First-principles data

amorphous SiO2 with 4.1 OH per nm², carrying the product of O-H* + MoOCl4 → O-MoOCl3* + HCl, reaction MoOCl3* + H2 → MoHOCl2* + HCl, 1.45 nm² slab cell, gas phase at 10 Pa / transition-state theory on HSE06-D3(BJ)//r2SCAN+rVV10 (remark: not checked against measurements; one patch of a glass that a learned potential made; the slab has a lower form) / Arrhenius E_a of the reaction from the adsorbed state at 250 °C 1.27 eV / log10 of the first-order rate constant for reaction of the adsorbed species, in s⁻¹, at 250 °C -3.2 / decadic logarithm of the reverse reaction rate constant, k in s⁻¹, at 250 °C 4.3 / E_A (Arrhenius) for volatile product desorption at 250 °C 0.33 eV / log10 of the first-order rate constant for desorption of the gaseous product in s⁻¹ at 250 °C 11.5 / log10 γ (γ = reaction probability per collision) at 250 °C -15.0